GaZn2AuBa (I4mm) by r2SCAN meta-GGA -> density 7.989 g/cm³, mean distance to the nearest neighbour 2.782 Å, lattice constant a 4.585 Å, lattice constant c 10.57 Å, mean distance from the Ba site to its 16 nearest neighbours 3.505 Å
CrMo2W2C5 (Pm), Amm2 ordering, 0% unlike pairs by r2SCAN meta-GGA -> density of states within about 0.4 eV of the Fermi level 0.215 states/eV per atom, energy relative to the Amm2 order with 25% unlike pairs 0.684 meV/atom
IrKTe2 (P-3m1) by DFT (PBEsol) -> elastic constant C33 59.04 GPa, elastic constant C44 23.09 GPa, Poisson's ratio (Hill average) 0.259, longitudinal speed of sound in a polycrystal 3.458 km/s, transverse speed of sound in a polycrystal 1.971 km/s, elastic Debye temperature 215.7 K
HfSn2 (P6422) by DFT (PBEsol) -> formation energy -0.38 eV per atom
C2H12F6N2Si (C2/c), pressure: 3 GPa by DD-RSH-CAM -> computed band gap 13.51 eV
Fe3C (P6322), (0001)-plane biaxial strain: -1.5% by SCAN -> magnetic moment 1.65 μB per atom; vs expt.: unstrained Fe3C (cementite, Pnma): saturation moment per atom = 1.2 μB (291 K, average per Fe atom at 18 C)
Ti2MgHfAs2 (I4mm) by DFT (PBEsol) -> volume 17.2 Å³ per atom
Ga2InSc2N5 (R3m), pressure: 6 GPa by r2SCAN meta-GGA -> lattice constant a 3.116 Å, lattice constant c 37.88 Å, density 6.478 g/cm³, mean distance to the nearest neighbour 2.181 Å, shortest distance from Sc to its first shell of neighbours 2.200 Å, longest distance from Sc to its first shell of neighbours 2.224 Å